Ba<sub>7</sub>I<sub>2</sub>F<sub>12</sub> (space group I4/mmm) by r2SCAN -> G 19 GPa, elastic modulus 46 GPa
TmPS (space group Pnma) by r2SCAN+rVV10 -> crystallographic density D<sub>x</sub> 6.83 g/cm³, energy relative to competing phases -64 meV/atom
Rb<sub>2</sub>Mg<sub>7</sub>Mo<sub>12</sub>O<sub>32</sub> (space group R-3m) by r2SCAN -> magnetic moment per atom 0.0 μB per atom
MgPt3ZnB (space group P213) by r2SCAN -> crystallographic density D<sub>x</sub> 13.87 g/cm³, energy relative to competing phases 67 meV/atom, cohesive energy (E<sub>coh</sub>) 4.97 eV per atom, electronic DOS g(E<sub>F</sub>) 0.20 per eV per atom
LiMgTeBr (010) (space group Pca2<sub>1</sub>) by r2SCAN+rVV10 -> ionization potential 5.7 eV
InSn<sub>2</sub>S<sub>4</sub> (space group Cmmm) by r2SCAN -> G 27 GPa, elastic modulus 69 GPa
La<sub>3</sub>P<sub>2</sub>N (100) (space group Pnma) by r2SCAN -> surface energy 0.8 J/m^2
KLa<sub>5</sub>C<sub>2</sub>Cl<sub>10</sub> (space group P2<sub>1</sub>/c) by r2SCAN+rVV10 -> formation energy -2.4 eV per atom
AlTi15O32 (space group P-4m2) by r2SCAN+U -> volume per atom 11 Å³/atom
LiCuGa<sub>2</sub>S<sub>4</sub> (space group I-4) by r2SCAN -> crystallographic density D<sub>x</sub> 3.67 g/cm³, cohesive energy (E<sub>coh</sub>) 3.82 eV per atom
Ca4Y2WO8F4 (space group P-1), (001) surface by r2SCAN+rVV10 -> surface energy 0.8 J/m^2
Y<sub>3</sub>Ni<sub>2</sub>Si<sub>2</sub>I (space group P6<sub>3</sub>/mmc) by r2SCAN -> bulk elastic modulus 70 GPa
Zr<sub>4</sub>Au<sub>2</sub>C<sub>3</sub> (space group R-3m) by r2SCAN -> G 86 GPa, elastic modulus 221 GPa
Sc<sub>7</sub>B<sub>2</sub>N<sub>5</sub>H<sub>2</sub> (space group P3m1) by r2SCAN -> bulk elastic modulus 185 GPa
Ho<sub>3</sub>Pd<sub>2</sub>Ge<sub>3</sub> (space group Cmcm) by r2SCAN (remark: 4f moments left out) -> magnetic moment per atom 0.0 μB per atom
La<sub>17</sub>GdCu<sub>6</sub>O<sub>36</sub> (space group Cm) by r2SCAN+U -> formation energy -3.0 eV per atom
KBTeO<sub>5</sub> (100) (space group Pna2<sub>1</sub>) by r2SCAN (remark: may be polar) -> surface energy 1.0 J/m^2
MnCoPtSn (space group Pmmn) by r2SCAN (remark: with spin-orbit coupling) -> energy relative to competing phases 71 meV/atom
MgTi<sub>2</sub>N<sub>3</sub> (space group P6<sub>3</sub>/mcm) by r2SCAN -> largest site-resolved magnetic moment 0.30 μ_B, saturation magnetization 0.00 T, magnitude of the spin polarisation of the Fermi-level density of states 0.00 %, energy gain of the FM state over the most stable alternative spin configuration -19 meV per magnetic atom
Pr2Ni15 (space group R-3m), (0001) surface by learned potential, on a structure that it relaxed and DFT didn't -> machine-learning force field (MLFF) adsorption energy ΔE<sub>ads</sub> of C at a geometry relaxed only with the MLFF 2.10 eV, machine-learning force field (MLFF) adsorption energy ΔE<sub>ads</sub> of O at a geometry relaxed only with the MLFF 0.24 eV, ΔE_C* − ΔE_O* (ML potential, geometry relaxed by the same potential and not by DFT) 1.86 eV
Mg<sub>2</sub>ScO<sub>2</sub>(BO<sub>3</sub>) (space group Pbam) by r2SCAN -> crystallographic density D<sub>x</sub> 3.40 g/cm³, energy relative to competing phases 1 meV/atom, cohesive energy (E<sub>coh</sub>) 6.26 eV per atom
WSiP<sub>3</sub> (0001) (space group R3m) by r2SCAN -> ionization potential 5.1 eV
GeSi2 (space group Cmcm) by r2SCAN -> magnetic moment per atom 0.0 μB per atom
LiTaO<sub>2</sub> (space group P6<sub>3</sub>/mmc) by r2SCAN -> G 118 GPa, elastic modulus 290 GPa